Calculated properties

At the LDA level, Cr2WMoN4 (P3m1, No. 156) (P3m1 site ordering, fraction of unlike pairs = 14%) (remark: doubtful: it includes the strain energy of another functional's geometry) shows an energy relative to the P3m1 order with 9% unlike pairs of 4.184 meV/atom.